Simulation summary

According to r2SCAN, tantalum cobalt aluminum antimonide (Ta₂Co₂AlSb) (I4̄2d, No. 122) has a reciprocal of the direction-averaged inverse hole effective mass of 0.666 m_0.
At the HSE06 level, lead mercury telluride (PbHg₃Te₄) (Cm, No. 8) (remark: doubtful: a label or description may not fit the structure that was computed) shows a density of electronic states g(E) within roughly 0.4 eV on either side of the Fermi level of 0.173 states/eV per atom.